DFT results

Within r2SCAN+rVV10//rev-vdW-DF2, RuO3(OH)* + H* -> RuO3* + H2O* on Ru (0001) (remark: the same calculation in rev-vdW-DF2 missed its lab check; a lower path, on which other bonds change too, may exist) is found to have an activation barrier from the separately adsorbed reactants of 1.79 eV. Within optB88-vdW//rev-vdW-DF2, the reaction Mo(PhMe)* + O* → Mo(cyclo[C(CH2)CHCHCHCHCH])* + OH* on Mo(110) (remark: the same calculation in rev-vdW-DF2 missed its lab check; the barrier may be far too high, as the path may not begin at the reactant's lowest pose) is found to have an activation barrier from the separately adsorbed reactants of 2.01 eV. Within r2SCAN+rVV10//rev-vdW-DF2, the reaction RhCl(CO)2* + O* → RhCl(CO)* + CO2* on Rh(111) precovered with 9.9 O per nm² (1.01 nm² cell) (remark: the same calculation in rev-vdW-DF2 missed its lab check on clean surfaces' barriers; the layer rearranges into a higher form than its reference, and a lower one may exist; the search may have missed a lower arrangement of the layer; the barrier may be too low, as DFT didn't follow the whole path; DFT didn't follow the whole path; the slab's lower magnetic state isn't used) is found to have an activation barrier from the separately adsorbed reactants of 1.21 eV. the reaction CH3CO* + O* → CH2CO* + OH* on Ir(111) was studied in optB88-vdW//rev-vdW-DF2 (remark: the same calculation in rev-vdW-DF2 missed its lab check; the barrier may be too low, as DFT didn't follow the whole path), where its activation barrier from the separately adsorbed reactants equals 1.28 eV.